At the r2SCAN+SOC level, AlIn2NAs2 (P3m1) shows a mean atomic volume of 22.0 Å^3/atom.